Calculated properties

When Ti5VIr6 in Immm is calculated with r2SCAN, the incompressibility is 245 GPa.
We ran r2SCAN on the (211) surface of TiMnGa2 in P4/mmm and found that its specific surface energy is 1.59 J/m^2.
We ran HSE06 on high-temperature clinopyroxene CrLiSi2O6 and found that its net magnetic moment μ is 0.00 μB/atom.
We ran r2SCAN on Rh7Sc in Fm-3m and found that its heat of formation is -0.36 eV/atom.
When Bi2Al4O9 in Pbam is calculated with HSE06, the calculated minimum direct band gap is 4.19 eV, the ρ_calc is 6.21 g/cm3 and the energy above the convex hull of competing phases is -27 meV atom⁻¹. As measured, it has a density of 6.12 g/cm³.
When Sb4O4Se3 in Amm2 is calculated with r2SCAN, the heat of formation is -0.72 eV/atom.
We ran r²SCAN+rVV10 on Hf3C2 in C2/m and found that its net magnetic moment μ is 0.00 μB/atom.
We ran r²SCAN+rVV10 on a (10-14)-oriented surface of Sb4SiSe7 in P-3m1 and found that its specific surface energy is 0.33 J/m^2.
When a neutral O vacancy in Ba4Ta2O9 in P63/m is calculated with r2SCAN, the vacancy-induced Δμ_tot is 0.00 Bohr magnetons.
We ran r2SCAN on a (100)-oriented surface of Ni2SmSb2 in P4/nmm (non-spin-polarized) and found that its E_vac − EF is 4.16 eV.
When a (001)-oriented surface of matlockite-type strontium fluoroiodide is calculated with r²SCAN+rVV10, the ionisation energy is 7.04 eV.
We ran HSE06 on SrCd15O16 in Im-3m and found that its net magnetic moment μ is 0.00 μB/atom.